Computed values

compound, space group, case, method, result
CsNbWO6, Imma, +4.5% biaxial strain in the (100) plane, PET-OMat-S (machine-learned potential), "energy relative to the unstrained cell 49.88 meV/atom; mean in-plane stress, positive in tension 10.30 GPa"
CoPtPdMn, Pmmm, -2.4% uniaxial strain along [010], MACE-MPA-0 (machine-learned potential), "energy relative to the unstrained cell 3.766 meV/atom; uniaxial stress, positive in tension -3.449 GPa"